Calculated properties

[r2SCAN meta-GGA] cubic Al3V2(001) surface [No. 213], 11.6 Å thick film: mean distance to the nearest neighbour = 2.560 Å, distance between the film's outermost nuclei = 10.85 Å, shortest distance between two atoms = 2.314 Å
[WC] tetragonal Au2Nb3 [No. 139], Mo_Au, 1/10 substitution: density of states within about 0.4 eV of the Fermi level = 0.760 states/eV per atom
[r2SCAN meta-GGA] orthorhombic Ni7PdFe4 [No. 65]: magnetic moment = 1.42 μB/atom
[rev-vdW-DF2] Al5RhRu4, film with its surfaces parallel to the (110) planes, ~9 Å slab cut parallel to {310} of the cubic parent structure, with Ga occupying the outermost Al sites: density of states within about 0.2 eV of the Fermi level = 0.867 states/eV per atom